compound & system & theory & remark & binding energy of the Al 2p3/2 photoemission line (zero at the Fermi level, calibrated using one measured line) [eV] \\
\hline
(2×2) phase of fcc-site O on Ir(111) at 1/4 ML coverage & Al atom (in C3H9AlN; bonded to N, and to O and 2 Ir of the surface) of reacted AlH3(NMe3) (split into C3H11AlN (on Ir and O) and H (on Ir)), coverage = 0.98/nm2 & r²SCAN ΔSCF on r²SCAN+rVV10 geometries & its lab check passed, but had no case like this; its calibration, in a metal, may not carry over; other products may be lower & 73.08 \\